DFT results

rhombohedral CaMg2V2O8 (R3m) / PBEsol (remark: doubtful: the cell and its end members may not have kept one structure) / energy of mixing from Ca3V2O8 and Mg3V2O8 in the R-3m structure 55.03 meV/atom